crystal  symmetry  case  functional  remark  result
CH3 on N's site in free-standing monolayer h-BN  -  -  dielectric-dependent range-separated hybrid r2SCAN  -  charge state with the lowest formation energy at midgap EF 0.00 e; maximum stable defect charge q_max 2 e; lowest accessible stable charge state q -2 e
amorphous In-Ga-Zn oxide (In:Ga:Zn = 4:1:1)  -  H atom (neighbours In at 2.09 Å (which has 5 O), In at 2.18 Å (5 O), In at 2.18 Å (5 O); nearest O at 2.39 and 2.59 Å) at an O vacancy holding two H (charge 0; as two H on metals; the missing O was bonded to 3 In and 1 Ga; nearest metals In at 2.2 Å, In at 2.2 Å, In at 2.2 Å, Ga at 2.3 Å and In at 3.1 Å)  r²SCAN  such values missed their lab check, which had only other elements; a learned potential made the glass  quadrupolar coupling C_Q(²H) -0.016 MHz; electric field gradient asymmetry parameter 0.77
non-crystalline TiO2 with 4.1 surface OH groups per square nanometer  -  reaction [C5H5N]H* + Hf(NMe2)4 → [C5H5N]Hf(NMe2)3* + HNMe2 (Hf(NMe2)4 = tetrakis(dimethylamido)hafnium) at a full inhibitor layer of pyridine (bound by pyridine + H* → C5H6N*; 1.4 per nm²), A = 1.46 nm², P = 10 Pa  transition-state theory on r2SCAN+rVV10  not checked against measurements; a lower path may exist; from a constrained structure, not a true saddle; one patch of a glass that a learned potential made; the reference layer relaxed to a lower form; the top may be a constrained point on the way into the layer; with estimated vibrations  log10 of the net turnover frequency in s⁻¹ at 150 °C, neglecting competing reactions 0.3; log10 of the net turnover frequency in s⁻¹ at 250 °C, neglecting competing reactions 1.7; log10 of the net turnover frequency in s⁻¹ at 350 °C, neglecting competing reactions 0.9
Ru(2 ML)/Pt(111) (pseudomorphic)  -  -  r2SCAN+rVV10  the added element's arrangement is assumed  Ru d-band center relative to EF, topmost layer -1.55 eV
CaCu4Al8  I4/mmm  r2SCAN structure  PBEsol + Boltzmann transport with a constant mean free path  the same calculation in r2SCAN missed its lab check  apparent carrier density 1/(e·abs(⟨RH⟩)) at 295 K 1.91 ×10²² cm⁻³; 295 K Hall mobility per nm of MFP 1.81 cm2/V·s
isolated neutral F–Al atom pair  -  lowest-energy state found, zero impact parameter, as a function of c.m. collision energy  scalar-relativistic MP2  not checked against measurements  apsis of the collision at 1 eV 1.188 Å; apsis of the collision at 3 eV 1.156 Å; apsis of the collision at 10 eV 1.074 Å; apsis of the collision at 30 eV 0.946 Å; apsis of the collision at 100 eV 0.745 Å; apsis of the collision at 300 eV 0.505 Å
amorphous InGaZnO4  -  In atom (neighbours O at 2.08, 2.19, 2.21, 2.22, 2.30 and 2.33 Å; nearest metal Ga at 2.96 Å; 6.39 Å from the defect) at an O vacancy holding one H (charge 0; as H on metal; the missing O was bonded to 1 In and 3 Zn; nearest metals Zn at 1.7 Å, Zn at 1.9 Å, Zn at 2.6 Å, In at 2.7 Å and Ga at 3.2 Å)  r²SCAN  a learned potential made the glass; this form is never the stable one in HSE06  s-like net spin within the atom's PAW radius 0.001 electrons; α minus β p-electron population in the atom's PAW sphere 0.000 electrons; d contribution to the atomic spin moment inside the PAW sphere 0.000 electrons
an adatom of Cl on free-standing monolayer InSe  -  -  rev-vdW-DF2  not checked against measurements  neutral-state formation energy with gaseous Cl2 as the reference phase -0.08 eV
vapor-phase Ir(SiH3)(CO)4 splitting into neutral Ir(CO)4 and SiH3 fragments  -  -  PBE0-D3(BJ)//ωB97X-D3(BJ)  not checked against measurements  bond cleavage energy at 0 K 2.82 eV
fourth transition state in the aqueous cleavage of the Si-O bond of SiF3-OSi(OH)3 (a cluster model of SiO2) by NH3  -  3 further explicit waters, etchant at 1 mol/L, associative path; at this point: H transfer  ωB97M-V/SMD//B3LYP-D4  -  WBI(Si–O_leaving) 0.43; intrinsic atomic orbital partial charge on the central silicon atom 1.93 e; leaving-oxygen IAO charge -0.92 e
Si adatom layer on NiSi(111) terminated by both Ni and Si atoms  -  supercell area of 1.16 nm²  rev-vdW-DF2  not checked against measurements; lies above a mixture of thinner and denser layers in rev-vdW-DF2  E_f per adsorbate at 3.5 nm⁻² (average, referenced to SiH4(g) and H2(g)) -0.48 eV; E_f per adsorbate at 5.2 nm⁻² (average, referenced to SiH4(g) and H2(g)) -0.26 eV; E_f per adsorbate at 7.8 nm⁻² (average, referenced to SiH4(g) and H2(g)) -0.18 eV; E_f per adsorbate at 10.4 nm⁻² (average, referenced to SiH4(g) and H2(g)) -0.17 eV
H interstitial near the interfaces of Hf0.5Zr0.5O2 on SiO2 on Si(001)  -  0.3 Å into the amorphous SiO2 from interface 4, the lower (001) face of Si against SiO2, bonded to 1 O at charge +1, bonded to 1 Si at charge -1  HSE  one site in one model; this method missed its lab check  isotropic hyperfine coupling constant A_iso of the 29Si nucleus with the most spin density, charge state 0 -134.1 MHz
bare α-Al2O3(0001)  -  Cl atom (bonded to Al of the surface; one of 3 alike) of reacted PCl3 (split into P (on O) and 3 × Cl (on Al)), coverage 0.73 per nm²  HSE06 ΔSCF on r2SCAN+rVV10 geometries  its lab check passed, but had no case like this; other products may be lower  Cl 2p3/2 core-electron binding energy (CEBE) from the adsorbate-free substrate's vacuum level on a scale anchored to one measured line 203.37 eV
AlEt3 adsorbed on bare β-Ga2O3(010)  -  coverage 0.73 per nm², reacted: split into AlC4H10 (on Ga and O) and C2H5 (on Ga), 1 Al-C bond opened  r2SCAN+rVV10  not checked against measurements; counts from the monomer, though the vapour can be largely dimers; the surface is metastable, as it has a lower form; other products may be lower  reactive chemisorption energy, gas-phase reference (negative = exothermic) -5.26 eV
amorphous In-Zn oxide (In:Zn = 1:5)  -  O atom (bonded to 4 Zn; 3.41 Å from the defect) at interstitial H (charge -1; as H on metal; nearest metals Zn at 1.6 Å, Zn at 1.9 Å, Zn at 2.4 Å, Zn at 2.4 Å and Zn at 2.9 Å)  r²SCAN  such values missed their lab check; a learned potential made the glass; usually not the lowest form at this charge  NQCC C_Q for ¹⁷O 2.27 MHz; electric field gradient asymmetry parameter 0.76
BBr3/Mo(110) adsorption system  -  -  rev-vdW-DF2  some starts fell apart, so it may be short-lived  d_min(Br–Mo), adsorbate Br to surface Mo 2.74 Å; longest bromine-boron bond length in the adsorbate 1.94 Å
the aqueous cleavage of the Si-C bond of Si(OH)2F-CH2SiH3 (a cluster model of SiC or SiCO) by HF  -  3 further explicit waters, etchant at 1 mol/L, direct path with no adduct  ωB97M-V/C-PCM//B3LYP-D4  this method missed its lab check  ΔG‡ at 25 °C (maximum rise in G from the reactants or any prior minimum) 162.7 kJ mol⁻¹; common logarithm of the transition-state theory (TST) rate per bond per second in 1 molar etchant at 25 °C -15.7
cleavage of the CF2Br–Cl bond in gas-phase CF2ClBr  -  -  r2SCAN-D4//ωB97X-D3(BJ)  not checked against measurements  bond cleavage energy at 0 K 3.29 eV
the aqueous conversion of [Cu(C10H12N2O8)(H2O)]³⁻ (distorted trigonal bipyramidal, singlet, ligand bound by 2 amine N and 2 carboxyl O) to [Cu(C10H12N2O8)(H2O)]³⁻ (trigonal bipyramidal, singlet, ligand bound by 2 amine N and 2 carboxyl O)  -  ligand, in any protonation state: ethylenediaminetetraacetate  PBE0-D3(BJ)/SMD//B3LYP-D4 with no outer waters  not checked against measurements  standard-state Gibbs free energy change (25 °C) 3.5 kJ mol⁻¹
cubic Ir  Fm-3m  selenium on the iridium sublattice at the γus configuration for (111) slip by 1/6[11-2]  PBEsol on r2SCAN geometries  not checked against measurements  segregation energy at the site closest to the fault plane (negative = bound) -0.502 eV
wz-AlN with a cation-site Sc concentration of 50%  -  (0001) film, +2% biaxial strain, one Al24Sc24N48 SQS  r2SCAN+rVV10  not checked against measurements  ε⊥^S (static, E ⊥ c) 10.65; static dielectric constant along c at fixed strain 24.70
a-InZnO (In:Zn = 1:2)  -  O atom (bonded to 1 In and 3 Zn; 3.08 Å from the defect) at interstitial H (charge -1; as H on metal; nearest metals Zn at 1.6 Å, In at 2.0 Å, Zn at 2.3 Å, Zn at 2.8 Å and In at 3.3 Å)  HSE06 on r2SCAN geometries  such values missed their lab check; a learned potential made the glass; usually not the lowest form at this charge  NQCC C_Q for ¹⁷O -1.63 MHz
gas-phase reaction CoBr → Co + Br  -  -  PBE0-D3(BJ)  -  d(Co-Br) to the leaving ligand in the reactant 2.208 Å; total WMBO to the leaving ligand 0.80; relaxed force constant of the bond that breaks 196 N/m; sum of Bader atomic charges over the leaving ligand in the reactant -0.53 e; electronic dissociation energy to unrelaxed fragments 316 kJ mol⁻¹
WCl5 on clean monoclinic ZrO2(-111)  -  intact molecule, surface coverage 0.75 nm^-2  ωB97M-V//r2SCAN+rVV10  not checked against measurements; at best metastable, as a reacted form is lower in r2SCAN+rVV10  adsorption energy, negative when adsorption is favourable -3.96 eV
gas-phase reaction e + SF6 → SF5 + F⁺ + 2e  -  -  CCSD(T)//ωB97X-D3(BJ)  not checked against measurements  thermochemical onset at 0 K 21.80 eV
ZrO2 in the polar orthorhombic Pca2₁ phase with La on 12.5% of the cation sublattice, layered by filling adjacent cation planes ⊥ b in turn, and charge-compensating vacancies on 3.12% of O sites  -  Zr28La4O62 supercell, zero stress  GGA-PBEsol  not checked against measurements  computed band gap (counting any defect levels) 3.51 eV
reaction Ru(C6H6)(chd)* → Ru(chd)* + C6H6* on Ru(0001) precovered with 7.5 O per nm²  -  1.59 nm² cell, chd: 1,3-cyclohexadiene  rev-vdW-DF2  DFT didn't follow the whole path; the saddle is mainly another motion than the bond's breaking  ruthenium-carbon distance in the activated complex (bond being broken) 2.25 Å; abs(ν_imag) at the TS, rigid slab 68 cm^-1; net QTAIM charge on the adsorbate in the transition state 0.19 e; ΔE_ZPE‡ for the forward reaction -0.05 eV
SiHBr adsorbed on Si-terminated tetragonal WSi2(112)  -  -  RPBE//rev-vdW-DF2  the same calculation in rev-vdW-DF2 missed its lab check; the surface itself rearranges  formation energy relative to SiH4(g), HBr(g) and H2(g) -0.98 eV
amorphous In-Ga-Zn oxide (In:Ga:Zn = 2:2:1)  -  O atom (bonded to 1 In, 1 Ga and 1 Zn at 1.82 to 2.13 Å), defect-free, quenched sample 1  r²SCAN  such values missed their lab check; a learned potential made the glass  NQCC C_Q for ¹⁷O 5.08 MHz; electric field gradient asymmetry parameter 0.43
amorphous multicomponent oxide with In, Ga and Zn cations in a mole ratio of 2:3:1  -  Ga atom (bonded to 4 O at 1.83 to 1.86 Å) (the lower in coupling of 2 such), defect-free quenched configuration #1  r²SCAN  such values missed their lab check; a learned potential made the glass  ⁷¹Ga quadrupolar coupling constant C_Q -17.1 MHz; electric field gradient asymmetry parameter 0.81
La-doped InGaZnO4 (R3m, 25% of Zn sites substituted, 3.1×10²¹ cm⁻³)  -  crystalline, Ga and Zn in distinct layers, ordered neutral dopants, lattice constants fixed at pristine r2SCAN values, SOC neglected  LAK on r2SCAN geometries  not checked against measurements  rigid-band Fermi level above the CBM of the pristine host at the same electron density 1.952 eV; g(EF) of the undoped host in the rigid-band model at equal electron concentration 3.4e+21 per eV per cm³
aqueous cleavage of the Si-H bond of Si(BH3⁻)(SiH3)(OH)-H (a cluster model of silicon with boron) by F⁻  -  3 added explicit waters, c(etchant) = 1 mol/L, associative path instead of the lowest path located  r2SCAN-D4/SMD//B3LYP-D4  this method missed its lab check; continuum solvation is poor at so high a charge  ΔG‡ at 25 °C (maximum rise in G from the reactants or any prior minimum) 103.3 kJ mol⁻¹